- Li2PdAl [F-43m]: PET-OMAD-S (machine-learned potential) longitudinal speed of sound in a polycrystal 5.000 km/s, transverse speed of sound in a polycrystal 2.616 km/s, elastic Debye temperature 363.9 K
- Ca5As7P [Cm]: GGA-PBEsol volume 24.2 Å³ per atom